According to DFT-r2SCAN, Sr2IrSn8 (space group P4/mmm) has an interband imaginary permittivity ε″ at 3 eV of 12 and an interband imaginary permittivity ε″ at 5 eV of 6.1.
At the DFT-r2SCAN level, V6FeAl (space group Pm-3) shows an interband imaginary permittivity ε″ at 3 eV of 19 and an interband imaginary permittivity ε″ at 5 eV of 10.
At the DFT-r2SCAN level, monoclinic Sn<sub>4</sub>PtPdLa<sub>2</sub> (space group Pm, #6) shows an interband imaginary permittivity ε″ at 3 eV of 15 and an interband imaginary permittivity ε″ at 5 eV of 8.3.
At the DFT-r2SCAN level, tetragonal Ga<sub>4</sub>AuLa<sub>5</sub> (space group P4/mmm, #123) shows an interband imaginary permittivity ε″ at 0.5 eV of 55, an interband imaginary permittivity ε″ at 0.75 eV of 40, an interband imaginary permittivity ε″ at 1 eV of 46, an interband imaginary permittivity ε″ at 1.25 eV of 46, an interband imaginary permittivity ε″ at 1.5 eV of 34 and an interband imaginary permittivity ε″ at 2 eV of 22.
At the DFT-r2SCAN level, tetragonal PbNa<sub>4</sub> (space group I4/m, #87) shows an interband imaginary permittivity ε″ at 0.5 eV of 8.4, an interband imaginary permittivity ε″ at 0.75 eV of 14, an interband imaginary permittivity ε″ at 1 eV of 28, an interband imaginary permittivity ε″ at 1.25 eV of 27, an interband imaginary permittivity ε″ at 1.5 eV of 27 and an interband imaginary permittivity ε″ at 2 eV of 11.
At the DFT-r2SCAN level, monoclinic Y<sub>6</sub>C<sub>2</sub>ON<sub>2</sub> (space group C2/m, #12) shows an interband imaginary permittivity ε″ at 0.5 eV of 12, an interband imaginary permittivity ε″ at 0.75 eV of 7.6, an interband imaginary permittivity ε″ at 1 eV of 8.4, an interband imaginary permittivity ε″ at 1.25 eV of 9.2, an interband imaginary permittivity ε″ at 1.5 eV of 9.2 and an interband imaginary permittivity ε″ at 2 eV of 7.2.
At the r²SCAN+rVV10 level, Am3Bi (space group P63/mmc) shows an interband imaginary permittivity ε″ at 3 eV of 13 and an interband imaginary permittivity ε″ at 5 eV of 8.0.
According to DFT-r2SCAN, tetragonal Zn<sub>4</sub>Zr<sub>3</sub>Se (space group I4/mcm, #140) has an interband imaginary permittivity ε″ at 3 eV of 13 and an interband imaginary permittivity ε″ at 5 eV of 8.8.
At the DFT-r2SCAN level, tetragonal Al<sub>4</sub>GaZn<sub>3</sub>La<sub>2</sub> (space group P-4m2, #115) shows an interband imaginary permittivity ε″ at 0.5 eV of 62, an interband imaginary permittivity ε″ at 0.75 eV of 45, an interband imaginary permittivity ε″ at 1 eV of 39, an interband imaginary permittivity ε″ at 1.25 eV of 32, an interband imaginary permittivity ε″ at 1.5 eV of 27 and an interband imaginary permittivity ε″ at 2 eV of 28.
At the DFT-r2SCAN level, L12 CuNi<sub>3</sub> shows an interband imaginary permittivity ε″ at 3 eV of 10 and an interband imaginary permittivity ε″ at 5 eV of 4.6.
At the DFT-r2SCAN level, VNi2P3 (space group Pmc21) shows an interband imaginary permittivity ε″ at 3 eV of 15 and an interband imaginary permittivity ε″ at 5 eV of 14.
According to DFT-r2SCAN, tetragonal CoLa<sub>2</sub>Ca<sub>2</sub> (space group P4/mmm, #123) has an interband imaginary permittivity ε″ at 0.5 eV of 61, an interband imaginary permittivity ε″ at 0.75 eV of 36, an interband imaginary permittivity ε″ at 1 eV of 36, an interband imaginary permittivity ε″ at 1.25 eV of 27, an interband imaginary permittivity ε″ at 1.5 eV of 18 and an interband imaginary permittivity ε″ at 2 eV of 17.
According to DFT-r2SCAN, monoclinic Zn<sub>4</sub>Ag<sub>3</sub>Pt<sub>2</sub> (space group C2/m, #12) has an interband imaginary permittivity ε″ at 0.5 eV of 76, an interband imaginary permittivity ε″ at 0.75 eV of 56, an interband imaginary permittivity ε″ at 1 eV of 39, an interband imaginary permittivity ε″ at 1.25 eV of 21, an interband imaginary permittivity ε″ at 1.5 eV of 17 and an interband imaginary permittivity ε″ at 2 eV of 8.2.
According to DFT-r2SCAN, monoclinic Nb<sub>3</sub>Ta<sub>2</sub> (space group C2/m, #12) has an interband imaginary permittivity ε″ at 0.5 eV of 91, an interband imaginary permittivity ε″ at 0.75 eV of 24, an interband imaginary permittivity ε″ at 1 eV of 13, an interband imaginary permittivity ε″ at 1.25 eV of 12, an interband imaginary permittivity ε″ at 1.5 eV of 11 and an interband imaginary permittivity ε″ at 2 eV of 12.
At the DFT-r2SCAN level, monoclinic Zn<sub>2</sub>Au<sub>6</sub>Ni (space group C2/m, #12) shows an interband imaginary permittivity ε″ at 0.5 eV of 114, an interband imaginary permittivity ε″ at 0.75 eV of 51, an interband imaginary permittivity ε″ at 1 eV of 34, an interband imaginary permittivity ε″ at 1.25 eV of 28, an interband imaginary permittivity ε″ at 1.5 eV of 24 and an interband imaginary permittivity ε″ at 2 eV of 13.
At the DFT-r2SCAN level, orthorhombic HfScSi<sub>4</sub> (space group Amm2, #38) shows an interband imaginary permittivity ε″ at 0.5 eV of 43, an interband imaginary permittivity ε″ at 0.75 eV of 27, an interband imaginary permittivity ε″ at 1 eV of 27, an interband imaginary permittivity ε″ at 1.25 eV of 30, an interband imaginary permittivity ε″ at 1.5 eV of 28 and an interband imaginary permittivity ε″ at 2 eV of 25.
According to DFT-r2SCAN, ZrTi3Sb4 (space group R3) has an interband imaginary permittivity ε″ at 3 eV of 16 and an interband imaginary permittivity ε″ at 5 eV of 14.
At the DFT-r2SCAN level, tetragonal CuNi<sub>6</sub>Cr (space group P4/mmm, #123) shows an interband imaginary permittivity ε″ at 0.5 eV of 98, an interband imaginary permittivity ε″ at 0.75 eV of 94, an interband imaginary permittivity ε″ at 1 eV of 60, an interband imaginary permittivity ε″ at 1.25 eV of 56, an interband imaginary permittivity ε″ at 1.5 eV of 51 and an interband imaginary permittivity ε″ at 2 eV of 29.
According to DFT-r2SCAN, tetragonal AuPd<sub>9</sub>Sb<sub>2</sub> (space group P4/mmm, #123) has an interband imaginary permittivity ε″ at 0.5 eV of 73, an interband imaginary permittivity ε″ at 0.75 eV of 56, an interband imaginary permittivity ε″ at 1 eV of 65, an interband imaginary permittivity ε″ at 1.25 eV of 62, an interband imaginary permittivity ε″ at 1.5 eV of 41 and an interband imaginary permittivity ε″ at 2 eV of 26.
At the DFT-r2SCAN level, Cu2MgAsSe4 (space group I-42m) shows an interband imaginary permittivity ε″ at 3 eV of 8.0 and an interband imaginary permittivity ε″ at 5 eV of 6.7.
At the DFT-r2SCAN level, Mg2Rh3In (space group Cmmm) shows an interband imaginary permittivity ε″ at 0.5 eV of 41, an interband imaginary permittivity ε″ at 0.75 eV of 23, an interband imaginary permittivity ε″ at 1 eV of 17, an interband imaginary permittivity ε″ at 1.25 eV of 14, an interband imaginary permittivity ε″ at 1.5 eV of 15 and an interband imaginary permittivity ε″ at 2 eV of 15.
According to DFT-r2SCAN, hexagonal Cu<sub>4</sub>Ni<sub>2</sub>Hf<sub>3</sub> (space group P-62m, #189) has an interband imaginary permittivity ε″ at 0.5 eV of 111, an interband imaginary permittivity ε″ at 0.75 eV of 70, an interband imaginary permittivity ε″ at 1 eV of 38, an interband imaginary permittivity ε″ at 1.25 eV of 32, an interband imaginary permittivity ε″ at 1.5 eV of 18 and an interband imaginary permittivity ε″ at 2 eV of 15.
According to DFT-r2SCAN, tetragonal CoNb<sub>2</sub> (space group I4/mcm, #140) has an interband imaginary permittivity ε″ at 0.5 eV of 119, an interband imaginary permittivity ε″ at 0.75 eV of 75, an interband imaginary permittivity ε″ at 1 eV of 56, an interband imaginary permittivity ε″ at 1.25 eV of 48, an interband imaginary permittivity ε″ at 1.5 eV of 47 and an interband imaginary permittivity ε″ at 2 eV of 32.
At the DFT-r2SCAN level, monoclinic AlLa<sub>2</sub>Ge<sub>2</sub> (space group C2/m, #12) shows an interband imaginary permittivity ε″ at 0.5 eV of 47, an interband imaginary permittivity ε″ at 0.75 eV of 33, an interband imaginary permittivity ε″ at 1 eV of 24, an interband imaginary permittivity ε″ at 1.25 eV of 21, an interband imaginary permittivity ε″ at 1.5 eV of 19 and an interband imaginary permittivity ε″ at 2 eV of 18.